Simulation summary

We ran HSE06 on r2SCAN geometries on substitutional Si on the Ge site at the 90° Shockley partial dislocation in germanium (Ge) (Fd-3m) (Burgers vector 1/6⟨112⟩, line along ⟨110⟩, glide plane (111), core structure: glide set, with the double-period reconstruction, one defect per 16.1 Å of line) (remark: the same calculation in r2SCAN missed its lab check in Si; an electronic state is unsure) and found that its segregation energy to the dislocation with EF at VBM + 0.04 eV, sign chosen so that positive means attraction is 0.08 eV and its segregation energy to the dislocation with EF at VBM + 0.61 eV, sign chosen so that positive means attraction is 0.08 eV.

When Si_Ga at the As core of the 90° Shockley partial dislocation in gallium arsenide (GaAs) (F-43m) (Burgers vector 1/6⟨112⟩, line along ⟨110⟩, glide plane (111), core structure: glide set, with the double-period reconstruction, one defect per 16.0 Å of line) is calculated with r²SCAN (remark: this method missed its lab check in Si; includes the potential of a charged line, which depends on the cell), the segregation energy to the dislocation with EF at VBM + 0.2 eV, sign chosen so that positive means attraction is 0.04 eV and the segregation energy to the dislocation with EF at VBM + 0.82 eV, sign chosen so that positive means attraction is 1.35 eV.

We ran r²SCAN on interstitial Li at the core of the pure screw threading dislocation with b = [0001] in gallium nitride (GaN) (P6_3mc) ([0001] Burgers vector, [0001] line, energetically preferred core among those found, defect–defect distance along the line 10.4 Å) (remark: this method missed its lab check in Si) and found that its segregation energy to the dislocation for charge state +1, sign chosen so that positive means attraction is 1.01 eV.

We ran r²SCAN on S substituting for C at the Si-core basal-plane 90° Shockley partial in silicon carbide (SiC) (P6_3mc) (4H polytype, Burgers vector 1/3⟨1-100⟩, line along ⟨11-20⟩, glide plane (0001), core structure: glide set, with the double-period reconstruction, one defect per 12.3 Å of line) (remark: this method missed its lab check in Si) and found that its segregation energy to the dislocation with EF at VBM + 0.48 eV, sign chosen so that positive means attraction is 1.32 eV and its segregation energy to the dislocation with EF at VBM + 2.4 eV, sign chosen so that positive means attraction is 1.52 eV.

When Cu-site Mn impurity at the 60° dislocation (b = 1/2⟨110⟩) in copper (Cu) (Fm-3m) (1/2⟨110⟩(111) slip system, dislocation line along ⟨110⟩, one defect every 7.6 Å along the dislocation) is calculated with RPBE on PBEsol geometries (remark: the same calculation in r2SCAN missed its lab check), the defect–dislocation interaction energy, with attraction counted as positive is 0.10 eV.

We ran GGA-PBEsol on Ir-site Nb impurity at the 60° dislocation (b = 1/2⟨110⟩) in iridium (Ir) (Fm-3m) (1/2⟨110⟩(111) slip system, dislocation line along ⟨110⟩, one defect every 8.1 Å along the dislocation) (remark: the same calculation in r2SCAN missed its lab check in other metals) and found that its defect–dislocation interaction energy, with attraction counted as positive is 0.59 eV.

We ran HSE06 on r2SCAN geometries on substitutional Te on the Si site at the 30° Shockley partial dislocation in silicon (Si) (Fd-3m) (Burgers vector 1/6⟨112⟩, line along ⟨110⟩, glide plane (111), core structure: glide set, with its core atoms paired along the line, one defect per 15.4 Å of line) (remark: the same calculation in r2SCAN missed its lab check) and found that its segregation energy to the dislocation with EF at VBM + 0.16 eV, sign chosen so that positive means attraction is 0.27 eV and its segregation energy to the dislocation with EF at VBM + 1.11 eV, sign chosen so that positive means attraction is 1.01 eV.

We ran HSE06 on r2SCAN geometries on the carbon vacancy at the full 60° dislocation in carbon (C) (Fd-3m) (Burgers vector 1/2⟨110⟩, line along ⟨110⟩, glide plane (111), core structure: glide set, with a 5/7 ring and its core atoms paired along the line, one defect per 10.1 Å of line) (remark: the same calculation in r2SCAN missed its lab check in Si) and found that its segregation energy from the bulk (charge state -1) to the dislocation core (charge state 0), Fermi level at mid-gap, sign chosen so that positive means attraction is 4.68 eV, its segregation energy to the dislocation for charge state 0, sign chosen so that positive means attraction is 5.05 eV and its segregation energy to the dislocation for charge state -1, sign chosen so that positive means attraction is 3.65 eV.

We ran r2SCAN on PBEsol geometries on rhenium on the ruthenium site at the prism-plane a-type edge dislocation in ruthenium (Ru) (P6_3/mmc) (b = 1/3⟨11-20⟩, line direction [0001], slip plane (1-100), one defect per 8.5 Å of dislocation line) (remark: this method missed its lab check in other metals) and found that its defect–dislocation interaction energy, with attraction counted as positive is 0.18 eV.

We ran r2SCAN on RPBE geometries on tantalum on the cobalt site at the prism-plane a-type edge dislocation in cobalt (Co) (P6_3/mmc) (b = 1/3⟨11-20⟩, line direction [0001], slip plane (1-100), one defect per 8.2 Å of dislocation line) (remark: this method missed its lab check in other metals; this method wrongly puts fcc cobalt below hcp) and found that its defect–dislocation interaction energy, with attraction counted as positive is 1.31 eV.

When Al-site Y impurity at the 60° dislocation (b = 1/2⟨110⟩) in aluminum (Al) (Fm-3m) (1/2⟨110⟩(111) slip system, dislocation line along ⟨110⟩, one defect every 8.5 Å along the dislocation) is calculated with r2SCAN on PBEsol geometries (remark: this method missed its lab check), the defect–dislocation interaction energy, with attraction counted as positive is 0.97 eV.

We ran HSE06 on r2SCAN geometries on Ni interstitial at the P-core 30° Shockley partial dislocation in gallium phosphide (GaP) (F-43m) (Burgers vector 1/6⟨112⟩, line along ⟨110⟩, glide plane (111), core structure: glide set, with its core atoms paired along the line, one defect per 15.4 Å of line) (remark: the same calculation in r2SCAN missed its lab check in Si; includes the potential of a charged line, which depends on the cell) and found that its segregation energy to the dislocation with EF at VBM + 0.36 eV, sign chosen so that positive means attraction is 0.31 eV and its segregation energy to the dislocation with EF at VBM + 1.34 eV, sign chosen so that positive means attraction is 1.23 eV.

We ran GGA-PBEsol on Ga_Rh at the 1/2⟨110⟩ edge dislocation in rhodium (Rh) (Fm-3m) (1/2⟨110⟩(111) slip system, dislocation line along ⟨112⟩, one defect every 9.3 Å along the dislocation) (remark: the same calculation in r2SCAN missed its lab check in other metals) and found that its defect–dislocation interaction energy, with attraction counted as positive is 0.34 eV.

When interstitial sulfur atom at the 1/2⟨111⟩ edge dislocation in tungsten (W) (Im-3m) (1/2⟨111⟩(110) slip system, dislocation line along ⟨112⟩, one defect every 7.7 Å along the dislocation) is calculated with RPBE on PBEsol geometries (remark: the same calculation in r2SCAN missed its lab check), the defect–dislocation interaction energy, with attraction counted as positive is 5.94 eV.